At the revPBE+D3(BJ) level, CaCd3Si [#129] (remark: doubtful: it includes the strain energy of another functional's geometry) shows a formation energy from the elements of -0.1 eV per atom. At the PET-OMat-S (machine-learned potential) level, the (001) surface of CoNiSi2 [#4] (t_film = 13.4 Å) shows a specific surface energy of 1.1 J/m2. At the PW91 level, a (010) slab of ordered Sn0.5Si0.5O2 (~9 Å thick ({100} of the parent tetragonal lattice), outermost O replaced by Se) shows a computed lowest direct band-gap energy E_dir of 0.837 eV. According to DFT (PBE), the (100) surface of Cu3Al4 [#12] (t_film = 8.8 Å) has a specific surface energy of 1.0 J/m2. According to DFT (PBEsol), ZrTiSi2O8 [#115] has a mean atomic volume of 22 Å^3/atom. At the PBE+D3(BJ) level, a 2D form of ordered BiBr0.5I2.5 [#8] (2-layer slab) (remark: doubtful) shows an electron affinity (EA) of 4.1 eV. According to RPBE, the (010) surface of baddeleyite-type TiO2 (t_film = 7.3 Å) has an electron affinity (EA) of 3.4 eV. In experiments on TiO2 (phase not stated), the electron affinity is 4.1 eV. According to optB88-vdW, the (110) surface of zinc-blende Si0.5Ge0.5 [#216] (5.9 Å thick hydrogen-passivated film) has an IP of 4.8 eV. According to DFT (PBE), a neutral missing Al atom (site 2 of 4) in WPt6Al6 [#8] (calculated in a cell of 26 atoms) has a density of states within about 0.4 eV of the Fermi energy of 0.430 states/eV per atom. According to r2SCAN meta-GGA, Ga substituting for Ge in GeSi2C2Sn [#156] (25% Ga doping) has a density of states within about 0.4 eV of the Fermi energy of 0.100 states/eV per atom. According to DFT (PBEsol), Cd4ZnS3Se2 [#44] has a hole effective mass (harmonic mean over directions) of 0.250 m₀, a modulus of rigidity (Hill average) of 18.80 GPa, a Young's modulus (Voigt–Reuss–Hill average) of 51.04 GPa, a ν_VRH of 0.358 and an isotropic aggregate V_P of 4.058 km s⁻¹. At the DFT (PBEsol) level, a (100) slab of ordered Sn0.5Ge0.5 (~11 Å thick, outermost Sn replaced by Ta) shows a mean nearest-neighbour (NN) spacing of 2.602 angstrom, a geometric thickness (center to center of the outermost atoms) of 8.471 angstrom and a minimum distance d_min from a substitution site to any atom in the rest of the slab of 2.515 angstrom.